| Compound | System | Theory | Remark | Result |
|---|---|---|---|---|
| cleavage of adsorbed SiCl3N(C(CH3)(NCH3))(CH3) into surface-bound N,N'-dimethylacetamidinate and SiCl3 on the nickel-terminated (100) face of delta-Ni2Si (axes chosen so that b < a < c) | Me-amd: N,N'-dimethylacetamidinate | optB88-vdW//rev-vdW-DF2 | not checked against measurements; a lower, chelated state may have been missed | reaction energy (each species adsorbed separately) -0.97 eV |
| amorphous Si3N4 with 4.3 NH2 and 4.3 NH per nm² | reaction N-H* + HfCl4 → N-HfCl3* + HCl at a full inhibitor layer of benzenethiol (bound by PhSH + NH2* → C6H5S* + NH3; 3.4 per nm²), less one molecule per cell,, 1.16 nm² cell | optB88-vdW//r2SCAN+rVV10 | not checked against measurements; its edge-sharing tetrahedra may be unusually reactive; one patch of a glass that a learned potential made; the slab has a lower form | transition-state energy (relative to the separated reactants) 0.11 eV; activation barrier (from the adsorbed state) 1.49 eV; shift of the transition-state energy by the inhibitor (inhibited less uninhibited surface, each at its best site) 1.33 eV; reaction energy (from the separated reactants to the adsorbed products) -0.42 eV; reaction energy (from the separated reactants to the separated products) 0.06 eV |
| polar orthorhombic (Pca21) Hf0.5Zr0.5O2 with Gd on 6.25% of the cation sites and compensating vacancies on 1.56% of the O sites | clamped to the polar phase's (111) plane at -2% biaxial strain, in its own lowest orientation, one quasi-random Hf15Zr15Gd2O63 cell | r2SCAN+rVV10 | not checked against measurements; 4f levels left out | calculated band gap (counting any defect levels) 3.8 eV |
| clean GaAs(111)A-(2×2) surface | reaction CBr4(g) → CBr3* + Br* (dissociative adsorption; CBr3 goes to the As atom and Br to the Ga atom) at two bonded surface atoms (bare Ga and bare As), periodic surface cell, 1.66 nm² | transition-state theory on HSE06-D3(BJ)//r2SCAN+rVV10 | r2SCAN+rVV10 missed its lab check on barriers; its electronic state is in doubt | log10 of the rate of crossing the barrier in s⁻¹ (from the gas at 1 Torr, per free site, 400 °C) 3.2; log10 of the rate of crossing the barrier in s⁻¹ (from the gas at 1 Torr, per free site, 550 °C) 3.0; log10 of the rate of crossing the barrier in s⁻¹ (from the gas at 1 Torr, per free site, 700 °C) 2.9; log10 of the rate constant of crossing the barrier in s⁻¹ (from the adsorbed state, 400 °C) 9.1; log10 of the rate constant of crossing the barrier in s⁻¹ (from the adsorbed state, 550 °C) 9.8; log10 of the rate constant of crossing the barrier in s⁻¹ (from the adsorbed state, 700 °C) 10.3 |
| gaseous Ru(OH)⁺ | quintet, cation of: hydroxoruthenium | ωB97X-D3(BJ) | - | Hirshfeld charge on the Ru atom 1.03 e; Hirshfeld charge on the hydroxo ligand -0.03 e; Hirshfeld spin population on the Ru atom 3.50; Hirshfeld spin population on the hydroxo ligand 0.50 |
| CsCl-type IrAl(110) / 4 atomic planes of hcp Ru(0001) / CsCl-type IrAl(110) junction | ordered bottom → top, 5:10:5 lateral supercell, strained ≤3.2%, close-packed directions in parallel | r²SCAN | this method missed its lab check; an idealized interface | work of adhesion (between the Ru and the upper IrAl) 4.13 J/m² |
| Si (Fd-3m) doped with 1.56 at.% substitutional Tl (7.7×10²⁰ cm⁻³) | periodic dopants in the neutral charge state, lattice vectors of the r2SCAN-relaxed undoped host, spin-orbit effects omitted | LAK on r2SCAN geometries | not checked against measurements | Fermi level below the valence band edge 0.215 eV; Fermi level below the conduction band edge 1.126 eV |
| the gas-phase dissociative ionization e⁻ + PdMe → Pd⁺ + CH3 + 2 e⁻ | - | ωB97M-V//ωB97X-D3(BJ) | not checked against measurements | thermochemical threshold energy at 0 K 9.95 eV |